DFT results

1. the sublimation 1/2 Zn2(C7H12NS2)4(s) → ZnC14H24N2S4(g) (C7H12NS2 has SMILES CC1CCN(C(=S)[S-])CC1), molecular crystal, space group P-1, 1 formula unit per primitive cell: rev-vdW-DF2 (remark: this method missed its lab check on differences between like compounds; this functional's sublimation energies depend on the pseudopotentials) magnitude of the static lattice energy (vibrations neglected) 176.0 kJ mol⁻¹, latent heat of sublimation at 298 K, estimated by subtracting 2RT from the static energy 171.0 kJ mol⁻¹
2. bulk solid Zr(BH4)4, molecular crystal, space group P-43m, 1 formula unit per primitive cell: r²SCAN+rVV10//rev-vdW-DF2 (remark: the same calculation in rev-vdW-DF2 missed its lab check on differences between like compounds; the crystal has an imaginary mode) magnitude of the static lattice energy (vibrations neglected) 53.8 kJ mol⁻¹, enthalpy of sublimation at 298 K 49.6 kJ mol⁻¹
3. solid Ta(NtBu)(NMe2)3, molecular crystal, space group R-3, 2 formula units per primitive cell, hypothetical packing copied from the Nb analogue, an ordered model of a disordered crystal: r²SCAN+rVV10//rev-vdW-DF2 (remark: the same calculation in rev-vdW-DF2 missed its lab check on differences between like compounds) magnitude of the static lattice energy (vibrations neglected) 106.6 kJ mol⁻¹, enthalpy of sublimation at 298 K 101.9 kJ mol⁻¹
4. sublimation 1/2 Al2(C6H11O)2Cl4(s) → AlC6Cl2H11O(g) (C6H11O has SMILES [O-]C1CCCCC1), molecular crystal, space group P-1, 1 formula unit per primitive cell: PBE0-D4//rev-vdW-DF2 (remark: the same calculation in rev-vdW-DF2 missed its lab check on differences between like compounds) magnitude of the static lattice energy (vibrations neglected) 223.2 kJ mol⁻¹, enthalpy of sublimation at 298 K 217.7 kJ mol⁻¹
5. solid Ga(C3H9Sb)Cl3 (C3H9Sb has SMILES [CH3][Sb]([CH3])[CH3]), molecular crystal, space group Pnma, 4 formula units per primitive cell: rev-vdW-DF2 (remark: this method missed its lab check on differences between like compounds; this functional's sublimation energies depend on the pseudopotentials) magnitude of the static lattice energy (vibrations neglected) 124.0 kJ mol⁻¹, enthalpy of sublimation at 298 K 117.8 kJ mol⁻¹, negative of the intermolecular lattice energy 142.1 kJ mol⁻¹, energy change upon gas-phase geometry optimization of a molecule extracted from the crystal -18.2 kJ mol⁻¹
6. solid C8H22Cl2Ge3N2 (SMILES [CH3][Ge]([CH3])([CH3])[N]1CC[N]([Ge]([CH3])([CH3])[CH3])[Ge]1([Cl])[Cl]), molecular crystal, space group Pbcn, 4 formula units per primitive cell, hypothetical packing copied from the Si analogue: PBE0-D4//rev-vdW-DF2 (remark: the same calculation in rev-vdW-DF2 missed its lab check on differences between like compounds) magnitude of the static lattice energy (vibrations neglected) 101.6 kJ mol⁻¹, latent heat of sublimation at 298 K, estimated by subtracting 2RT from the static energy 96.6 kJ mol⁻¹, D4 term of the sublimation energy excluding zero-point and thermal effects 109.4 kJ mol⁻¹
7. ZnCl2(s) → ZnCl2(g), layered structure, space group P42/nmc, 2 formula units per primitive cell: rev-vdW-DF2 (remark: this method missed its lab check on differences between like compounds; this functional's sublimation energies depend on the pseudopotentials) magnitude of the static lattice energy (vibrations neglected) 132.2 kJ mol⁻¹, enthalpy of sublimation at 298 K 128.7 kJ mol⁻¹
8. solid Zr(C14H20OSi2)Br2 (C14H20OSi2 has SMILES C[Si](C)(O[Si](C)(C)[c-]1cccc1)[c-]1cccc1), molecular crystal, space group P21/c, 4 formula units per primitive cell: PBE0-D4//rev-vdW-DF2 (remark: the same calculation in rev-vdW-DF2 missed its lab check on differences between like compounds) magnitude of the static lattice energy (vibrations neglected) 127.1 kJ mol⁻¹, latent heat of sublimation at 298 K, estimated by subtracting 2RT from the static energy 122.1 kJ mol⁻¹, D4 term of the sublimation energy excluding zero-point and thermal effects 128.3 kJ mol⁻¹
9. solid W(iPr-amd)(C5Me5)(CO)2, molecular crystal, space group P212121, 4 formula units per primitive cell: r²SCAN+rVV10//rev-vdW-DF2 (remark: the same calculation in rev-vdW-DF2 missed its lab check on differences between like compounds) magnitude of the static lattice energy (vibrations neglected) 147.1 kJ mol⁻¹, latent heat of sublimation at 298 K, estimated by subtracting 2RT from the static energy 142.1 kJ mol⁻¹
10. solid Zn(C9H12N2)(acac)2 (C9H12N2 has SMILES c1cc(N2CCCC2)ccn1), molecular crystal, space group Fdd2, 2 formula units per primitive cell: rev-vdW-DF2 (remark: this method missed its lab check on differences between like compounds; this functional's sublimation energies depend on the pseudopotentials) magnitude of the static lattice energy (vibrations neglected) 202.4 kJ mol⁻¹, latent heat of sublimation at 298 K, estimated by subtracting 2RT from the static energy 197.4 kJ mol⁻¹, negative of the intermolecular lattice energy 213.1 kJ mol⁻¹, energy change upon gas-phase geometry optimization of a molecule extracted from the crystal -10.7 kJ mol⁻¹
11. solid Ru(C5H4Me)(CO)2I, molecular crystal, space group P-1, 2 formula units per primitive cell: r²SCAN+rVV10//rev-vdW-DF2 (remark: the same calculation in rev-vdW-DF2 missed its lab check on differences between like compounds) magnitude of the static lattice energy (vibrations neglected) 110.4 kJ mol⁻¹, enthalpy of sublimation at 298 K 105.6 kJ mol⁻¹
12. solid Zn(acac)2(py), molecular crystal, space group P21/c, 4 formula units per primitive cell: r²SCAN+rVV10//rev-vdW-DF2 (remark: the same calculation in rev-vdW-DF2 missed its lab check on differences between like compounds) magnitude of the static lattice energy (vibrations neglected) 169.5 kJ mol⁻¹, latent heat of sublimation at 298 K, estimated by subtracting 2RT from the static energy 164.5 kJ mol⁻¹
13. solid Ba(C5Me5)2(thf)2, molecular crystal, space group C2/c, 4 formula units per primitive cell: PBE0-D4//rev-vdW-DF2 (remark: the same calculation in rev-vdW-DF2 missed its lab check on differences between like compounds) magnitude of the static lattice energy (vibrations neglected) 159.6 kJ mol⁻¹, latent heat of sublimation at 298 K, estimated by subtracting 2RT from the static energy 154.6 kJ mol⁻¹, D4 term of the sublimation energy excluding zero-point and thermal effects 158.0 kJ mol⁻¹
14. the sublimation In2(mmp)2(Me)4(s) → In2(mmp)2(Me)4(g), molecular crystal, space group P21/c, 2 formula units per primitive cell: PBE0-D4//rev-vdW-DF2 (remark: the same calculation in rev-vdW-DF2 missed its lab check on differences between like compounds) magnitude of the static lattice energy (vibrations neglected) 106.1 kJ mol⁻¹, latent heat of sublimation at 298 K, estimated by subtracting 2RT from the static energy 101.2 kJ mol⁻¹, D4 term of the sublimation energy excluding zero-point and thermal effects 118.5 kJ mol⁻¹
15. solid C3H6F5NOSi (SMILES C[N+]1(C)O[Si-]1(F)(F)C(F)(F)F), molecular crystal, space group Pnma, 4 formula units per primitive cell: r²SCAN-D4//rev-vdW-DF2 (remark: the same calculation in rev-vdW-DF2 missed its lab check on differences between like compounds; the molecule's bonding changes as it leaves the crystal) magnitude of the static lattice energy (vibrations neglected) 71.4 kJ mol⁻¹, enthalpy of sublimation at 298 K 66.2 kJ mol⁻¹, D4 term of the sublimation energy excluding zero-point and thermal effects 29.6 kJ mol⁻¹
16. sublimation Ag2(thd)2(PEt3)2(s) → Ag2(thd)2(PEt3)2(g), molecular crystal, space group P-1, 2 formula units per primitive cell: rev-vdW-DF2 (remark: this method missed its lab check on differences between like compounds; this functional's sublimation energies depend on the pseudopotentials) magnitude of the static lattice energy (vibrations neglected) 202.7 kJ mol⁻¹, latent heat of sublimation at 298 K, estimated by subtracting 2RT from the static energy 197.7 kJ mol⁻¹, negative of the intermolecular lattice energy 214.8 kJ mol⁻¹, energy change upon gas-phase geometry optimization of a molecule extracted from the crystal -12.1 kJ mol⁻¹
17. bulk solid W(C5H5)(CO)3H, molecular crystal, space group P21/c, 4 formula units per primitive cell: r²SCAN-D4//rev-vdW-DF2 (remark: the same calculation in rev-vdW-DF2 missed its lab check on differences between like compounds) magnitude of the static lattice energy (vibrations neglected) 86.3 kJ mol⁻¹, enthalpy of sublimation at 298 K 81.3 kJ mol⁻¹, D4 term of the sublimation energy excluding zero-point and thermal effects 45.7 kJ mol⁻¹
18. solid Ni(C6H9O2)2 (C6H9O2 has SMILES CC(=O)C(C)=C(C)[O-]), molecular crystal, space group P-1, 1 formula unit per primitive cell: r²SCAN-D4//rev-vdW-DF2 (remark: the same calculation in rev-vdW-DF2 missed its lab check on differences between like compounds; a free molecule has an imaginary mode) magnitude of the static lattice energy (vibrations neglected) 133.5 kJ mol⁻¹, enthalpy of sublimation at 298 K 128.3 kJ mol⁻¹, D4 term of the sublimation energy excluding zero-point and thermal effects 74.2 kJ mol⁻¹
19. solid Zr(C5H4Me)2Cl2, molecular crystal, space group Pnma, 4 formula units per primitive cell, hypothetical packing copied from the Hf analogue: rev-vdW-DF2 (remark: this method missed its lab check on differences between like compounds; this functional's sublimation energies depend on the pseudopotentials) magnitude of the static lattice energy (vibrations neglected) 123.4 kJ mol⁻¹, enthalpy of sublimation at 298 K 118.3 kJ mol⁻¹, negative of the intermolecular lattice energy 127.6 kJ mol⁻¹, energy change upon gas-phase geometry optimization of a molecule extracted from the crystal -4.3 kJ mol⁻¹
20. solid C5H10Si (SMILES C#C[Si](C)(C)C), molecular crystal, space group P21, 6 formula units per primitive cell: rev-vdW-DF2 (remark: this method missed its lab check on differences between like compounds; this functional's sublimation energies depend on the pseudopotentials) magnitude of the static lattice energy (vibrations neglected) 53.8 kJ mol⁻¹, enthalpy of sublimation at 298 K 49.6 kJ mol⁻¹, negative of the intermolecular lattice energy 55.6 kJ mol⁻¹, energy change upon gas-phase geometry optimization of a molecule extracted from the crystal -1.8 kJ mol⁻¹
21. solid Mo(C4H6)(C5H5)(allyl) (C4H6 has SMILES C=CC=C), molecular crystal, space group P21/c, 4 formula units per primitive cell: PBE0-D4//rev-vdW-DF2 (remark: the same calculation in rev-vdW-DF2 missed its lab check on differences between like compounds) magnitude of the static lattice energy (vibrations neglected) 89.7 kJ mol⁻¹, latent heat of sublimation at 298 K, estimated by subtracting 2RT from the static energy 84.8 kJ mol⁻¹, D4 term of the sublimation energy excluding zero-point and thermal effects 94.4 kJ mol⁻¹
22. solid Nb(acac)(OMe)3Cl, molecular crystal, space group Pbca, 8 formula units per primitive cell: r²SCAN-D4//rev-vdW-DF2 (remark: the same calculation in rev-vdW-DF2 missed its lab check on differences between like compounds) magnitude of the static lattice energy (vibrations neglected) 116.9 kJ mol⁻¹, latent heat of sublimation at 298 K, estimated by subtracting 2RT from the static energy 111.9 kJ mol⁻¹, D4 term of the sublimation energy excluding zero-point and thermal effects 58.8 kJ mol⁻¹
23. solid Hf(C13H14Si)(NMe2)2 (C13H14Si has SMILES c1c[cH-]c([Si]2(c3cc[cH-]c3)CCC2)c1), molecular crystal, space group P-1, 2 formula units per primitive cell, hypothetical packing copied from the Zr analogue: r²SCAN-D4//rev-vdW-DF2 (remark: the same calculation in rev-vdW-DF2 missed its lab check on differences between like compounds) magnitude of the static lattice energy (vibrations neglected) 108.9 kJ mol⁻¹, latent heat of sublimation at 298 K, estimated by subtracting 2RT from the static energy 104.0 kJ mol⁻¹, D4 term of the sublimation energy excluding zero-point and thermal effects 76.9 kJ mol⁻¹
24. sublimation 1/2 Ga2(NEt2)2(tBu)2H2(s) → GaC8H20N(g), molecular crystal, space group P21/c, 2 formula units per primitive cell: rev-vdW-DF2 (remark: this method missed its lab check on differences between like compounds; this functional's sublimation energies depend on the pseudopotentials) magnitude of the static lattice energy (vibrations neglected) 148.1 kJ mol⁻¹, latent heat of sublimation at 298 K, estimated by subtracting 2RT from the static energy 143.2 kJ mol⁻¹
25. solid Co(C13H14) (C13H14 has SMILES c1c[cH-]c(CCCc2ccc[cH-]2)c1), molecular crystal, space group Pc, 2 formula units per primitive cell: PBE0-D4//rev-vdW-DF2 (remark: the same calculation in rev-vdW-DF2 missed its lab check on differences between like compounds) magnitude of the static lattice energy (vibrations neglected) 88.3 kJ mol⁻¹, latent heat of sublimation at 298 K, estimated by subtracting 2RT from the static energy 83.4 kJ mol⁻¹, D4 term of the sublimation energy excluding zero-point and thermal effects 98.2 kJ mol⁻¹
26. sublimation 1/2 Ta2(NEt2)4Cl6(s) → TaC8Cl3H20N2(g), molecular crystal, space group P-1, 2 formula units per primitive cell: r²SCAN-D4//rev-vdW-DF2 (remark: the same calculation in rev-vdW-DF2 missed its lab check on differences between like compounds) magnitude of the static lattice energy (vibrations neglected) 112.7 kJ mol⁻¹, latent heat of sublimation at 298 K, estimated by subtracting 2RT from the static energy 107.8 kJ mol⁻¹
27. solid Hf(C13H14)(OMe)(Me) (C13H14 has SMILES CC(C)(c1ccc[cH-]1)c1ccc[cH-]1), molecular crystal, space group P21/c, 4 formula units per primitive cell, hypothetical packing copied from the Zr analogue: r²SCAN-D4//rev-vdW-DF2 (remark: the same calculation in rev-vdW-DF2 missed its lab check on differences between like compounds) magnitude of the static lattice energy (vibrations neglected) 97.9 kJ mol⁻¹, enthalpy of sublimation at 298 K 93.5 kJ mol⁻¹, D4 term of the sublimation energy excluding zero-point and thermal effects 60.4 kJ mol⁻¹
28. sublimation 1/2 Al2(C6H9F3NO)2(Me)4(s) → AlC8F3H15NO(g) (C6H9F3NO has SMILES CC(C)(C)N=C([O-])C(F)(F)F), molecular crystal, space group P21/c, 2 formula units per primitive cell, an ordered model of a disordered crystal: PBE0-D4//rev-vdW-DF2 (remark: the same calculation in rev-vdW-DF2 missed its lab check on differences between like compounds) magnitude of the static lattice energy (vibrations neglected) 84.5 kJ mol⁻¹, latent heat of sublimation at 298 K, estimated by subtracting 2RT from the static energy 79.5 kJ mol⁻¹
29. solid Sn(C5H10NS2)2(tBu)2 (C5H10NS2 has SMILES CC(C)N(C)C(=S)[S-]), molecular crystal, space group P2/c, 2 formula units per primitive cell: rev-vdW-DF2 (remark: this method missed its lab check on differences between like compounds; this functional's sublimation energies depend on the pseudopotentials) magnitude of the static lattice energy (vibrations neglected) 171.6 kJ mol⁻¹, latent heat of sublimation at 298 K, estimated by subtracting 2RT from the static energy 166.7 kJ mol⁻¹, negative of the intermolecular lattice energy 184.9 kJ mol⁻¹, energy change upon gas-phase geometry optimization of a molecule extracted from the crystal -13.2 kJ mol⁻¹
30. solid Al(C14H26N3)(Et)2 (C14H26N3 has SMILES CC(C)(C)NCc1ccc(CNC(C)(C)C)[n-]1), molecular crystal, space group P21/c, 4 formula units per primitive cell: r²SCAN+rVV10//rev-vdW-DF2 (remark: the same calculation in rev-vdW-DF2 missed its lab check on differences between like compounds; the molecule's bonding changes as it leaves the crystal) magnitude of the static lattice energy (vibrations neglected) 155.5 kJ mol⁻¹, latent heat of sublimation at 298 K, estimated by subtracting 2RT from the static energy 150.5 kJ mol⁻¹
31. solid Ba(diglyme)(C2H12B2N)2 (C2H12B2N has SMILES [BH3-][N+]([BH3-])(C)C), molecular crystal, space group Pnma, 4 formula units per primitive cell, hypothetical packing copied from the Ca analogue: r²SCAN+rVV10//rev-vdW-DF2 (remark: the same calculation in rev-vdW-DF2 missed its lab check on differences between like compounds) magnitude of the static lattice energy (vibrations neglected) 145.2 kJ mol⁻¹, latent heat of sublimation at 298 K, estimated by subtracting 2RT from the static energy 140.2 kJ mol⁻¹
32. sublimation 1/3 Al3(NMe2)3H6(s) → AlC2H8N(g), molecular crystal, space group P21/c, 4 formula units per primitive cell: r²SCAN+rVV10//rev-vdW-DF2 (remark: the same calculation in rev-vdW-DF2 missed its lab check on differences between like compounds) magnitude of the static lattice energy (vibrations neglected) 167.6 kJ mol⁻¹, enthalpy of sublimation at 298 K 160.8 kJ mol⁻¹